crystal	space group	case	method	remark	result
(1 1 0)-oriented CdTe surface	-	slab thickness = 4.5 Å	PBEsol	doubtful: it includes the strain energy of another functional's geometry	surface energy γ 0.2 J m-2
Nb2AsP	Imm2	(010) surface, 6.9 Å film	PBE	-	mean distance to the closest neighbouring atom 2.514 angstrom; film thickness t from the outermost nuclear positions 5.604 angstrom; shortest interatomic contact 2.469 angstrom
(0 0 1)-oriented Pd4Se surface	P-42_1c	slab thickness = 8.5 Å	MACE-MPA-0 (machine-learned potential)	-	surface energy γ 1.1 J m-2
V2PAsS6	Cm	sheet, 2 layers	PBE+D3(BJ)	-	theoretical E_gap 0.0 eV
Sr2TiNbO6	P4/mmm	-	LDA	-	lattice parameter along the a axis 5.540 angstrom; lattice constant c 3.932 angstrom
(11-20)-oriented ordered Ga0.4Al0.6As0.8Sb0.2 surface	R3m	slab thickness = 8.2 Å	PBEsol	-	surface energy γ 0.7 J m-2
Sn6Ge8Si3C3	Pm	-	PBEsol	-	average bond length from Si to its 4 closest atoms 2.521 angstrom; average bond length from C to its 4 closest atoms 2.227 angstrom
WZ AlAs	-	-	PBE	-	highest Gamma-point phonon wavenumber of the calculated cell 349.3 1/cm
(0 0 1)-oriented LiAlSi surface	P4/nmm	slab thickness = 13.2 Å	rev-vdW-DF2	-	density of states within about 0.2 eV of the Fermi energy 0.150 states/eV per atom
(1 1 1)-oriented L12 Zr3Al surface	-	slab thickness = 10.1 Å	PBEsol	doubtful: it includes the strain energy of another functional's geometry	surface energy γ 1.9 J m-2
(1 0 0)-oriented β-NaFeO2-type MgSiN2 surface	-	slab thickness = 5.3 Å	PBE	-	EA 2.5 eV
NaHg2SI	P4/mmm	-	r2SCAN	-	E_f -0.5 eV/atom